PBE+D3(BJ) predicts that ordered MoSe₁.₅Te₀.₅ [Imm2] (remark: doubtful) has a conduction-band effective mass of 0.51 mₑ.
r2SCAN meta-GGA gives Hg₃BN₃ [P4/mmm] a computed E_g of 0.00 eV.